Calculated properties

Formula & Space group & Case & observed & Method & Remark & Result \\
\hline
rock-salt InN & - & - & - & GGA-PBE & - & a-axis lattice constant 4.700 Å \\
CuBi & P63/mmc & Si substituting for Bi, 1 in 16 & - & GGA-PBE & doubtful: it includes the strain energy of another functional's geometry & substitution energy E$_{sub}$ 0.48 eV \\
In & - & film, in (111) orientation,, approximately 9 Å thick, with Sb on the outermost In sites & - & r²SCAN & doubtful & D(E$_{F}$) 0.329 states/eV per atom \\
PbZnPdRu & P4mm, tetragonal & - & - & PW91 & - & N(E) within ~0.2 eV of E$_{F}$ 0.423 states/eV per atom; mean Fermi velocity ⟨v$_{F}$⟩ 4.844 10⁵ m/s \\
Cs2LiGaHF5 & Cm & - & - & PET-MAD-S 1.6 (machine-learned potential) & - & polycrystalline transverse sound velocity 1.668 km/s; θ$_{D}$^el 216.0 K \\
Ga$_{2}$S$_{3}$ (100) & Imm2, orthorhombic & film thickness 9.1 Å & - & LDA & - & γ$_{surf}$ 0.62 J m-2 \\
HfRbKCl$_{6}$ & F$\bar{4}$3m, cubic & - & - & GGA-PBE & doubtful & effective mass of electrons 1.88 mₑ \\
AlZnSrSi$_{2}$ & P3m1, trigonal & - & - & r²SCAN & doubtful: it includes the strain energy of another functional's geometry & formation energy from the elements -0.24 eV atom⁻¹ \\
rock-salt NaBr & Fm$\bar{3}$m, cubic & Br-site Te, 1-in-16 replacement & - & GGA-PBEsol & doubtful: it includes the strain energy of another functional's geometry & substitution energy E$_{sub}$ 3.50 eV \\
brucite (MgH$_{2}$O$_{2}$) & - & nanosheet, 3-layer-thick film & - & r2SCAN+D3(BJ) & - & E$_{vac}$ − E$_{CBM}$ 0.56 eV \\
hcp Mg & P63/mmc & - & - & PBE+D3(BJ) & - & N(E) within ~0.2 eV of E$_{F}$ 0.375 states/eV per atom; mean Fermi velocity ⟨v$_{F}$⟩ 9.942 10⁵ m/s \\
Y2TaNbO8 & C2 & Hf substituting for Y (site 2 of 2), 1 in 4 & - & r²SCAN & - & net spin magnetisation per cell 0.999 μ_B; highest spin moment of any atom 0.730 μ_B \\
InAlSc$_{2}$Y$_{4}$N$_{8}$ & Pm, monoclinic & - & - & GGA-PBE & - & hole effective mass m$_{h}$* harmonically averaged over directions 0.667 mₑ; ΔE$_{mix}$ vs. R3m Y$_{2}$ScAlN$_{4}$ and R3m Y$_{2}$ScInN$_{4}$ 11.28 meV atom⁻¹ \\
Ga$_{2}$NP (11$\bar{2}$0) & R3m, rhombohedral & film thickness 7.0 Å & - & vdW-DF-cx & - & E$_{vac}$ − E$_{CBM}$ 4.13 eV \\
Ta$_{2}$HfC$_{3}$ & - & film, in (001) orientation,, thickness ≈ 10 Å, indexed as {110} in the underlying cubic cell & - & GGA-PBEsol & - & N(E) within ~0.2 eV of E$_{F}$ 0.353 states/eV per atom \\
2H-TaS2 & P63/mmc & sheet, 1 layer & - & MACE-MPA-0 (machine-learned potential) & doubtful: it includes the strain energy of another functional's geometry & formation energy from the elements -1.05 eV atom⁻¹ \\
GeSe & - & Se-site Te in a sheet, 1-in-18 replacement & - & LDA & - & E$_{vac}$ − E$_{CBM}$ 3.71 eV \\
Ga$_{4}$Te$_{3}$Se & P3m1, trigonal & Ga-site Cd (site 4 of 4), 1-in-16 replacement & - & PBE+D3(BJ) & - & a-axis lattice constant 4.029 Å; lattice parameter c 16.30 Å; average bond length at the dopant site (4 nearest neighbors) 2.710 Å; volume change per atom -0.172 % \\
Cu$_{2}$Ni (001) & I4/mmm, tetragonal & film thickness 21.1 Å & - & GGA-PBEsol & - & γ$_{surf}$ 1.82 J m-2 \\
WZrS3Te & - & sheet & - & GGA-PBE & - & N(E) within ~0.4 eV of E$_{F}$ 0.546 states/eV per atom \\
NbTiO$_{4}$ (100) & I$\bar{4}$m2, tetragonal & film thickness 5.9 Å & - & GGA-PBE & - & work function 3.47 eV \\
Al$_{2}$In$_{3}$P$_{4}$Sb (010) & Cm, monoclinic & film thickness 6.2 Å & - & GGA-PBE & - & VBM depth below vacuum 5.31 eV \\
BP & P63/mmc & sheet, 4 layers & bulk BP (zinc blende, F-43m): band gap = 2.0 eV & HSE & - & theoretical band gap 0.59 eV \\
In$_{2}$SeS & R3m, rhombohedral & nanosheet, 1 ML & - & PBE+D3(BJ) & - & effective mass of electrons 0.22 mₑ \\